Crystal & Symmetry & System & Functional & Remark & Result \\
\hline
NiAu$_{2}$Sb$_{6}$(11$\bar{2}$0) & P$\bar{3}$1m, #162 & 13.6 Å thick layer & optB88-vdW & - & work function Φ 4.68 eV \\
Rh5NiS8 & I-4m2 & neutral Rh vacancy (4-fold site), 28-atom cell, from the pure elements & DFT (LDA) & doubtful: it includes the strain energy of another functional's geometry & E$_{f}$ 1.66 eV \\
TaCoNi2 & - & (100) film, about 7 Å thick, with Mn for the outermost Co & hybrid DFT (HSE06) & doubtful & work function Φ 4.33 eV \\
InAl$_{4}$N$_{5}$ & I$\bar{4}$, #82 & point defect $\mathrm{C_{N}}$ (next to 3 Al and 1 In), 1 out of 20 & r2SCAN+D3(BJ)-ATM & doubtful: the cell isn't fully relaxed & net magnetic moment of the simulation cell (spin only) 1 Bohr magnetons; highest spin moment of any atom 0.415 Bohr magnetons \\
K$_{2}$CdAsH & P2$_{1}$/m, #11 & point defect $\mathrm{V_{H}}^{×}$, 30-atom supercell, referenced to the pure elements & hybrid DFT (HSE06) & - & E$_{f}$ 0.76 eV \\
TaNi$_{3}$ & Pm$\bar{3}$n, #223 & - & rev-vdW-DF2 & - & average DOS within approximately ±0.4 eV of the Fermi level 0.852 states/eV per atom \\
KV$_{3}$Sb$_{5}$ & P6/mmm, #191 & point defect $\mathrm{v_{Sb}}^{×}$ (3-fold site), 27-atom supercell, referenced to the pure elements & optB88-vdW & doubtful: it includes the strain energy of another functional's geometry & E$_{f}$ 0.56 eV \\
Ta$_{5}$Ni$_{8}$(10$\bar{1}$1) & R$\bar{3}$m, #166 & 4.1 Å thick layer & DFT (r2SCAN) & - & average DOS within approximately ±0.2 eV of the Fermi level 1.161 states/eV per atom \\